Computed values

tetragonal Ce2Pt4ZnSn3 (P-4m2, No. 115) by PBEsol -> unit-cell edge length a 4.413 Å, lattice parameter c 10.74 Å, calculated density 11.77 g cm⁻³, mean nearest-neighbour (NN) spacing 2.740 Å, shortest bond length from Sn to its first coordination sphere 2.552 Å, maximum first-shell bond length around tin 2.631 Å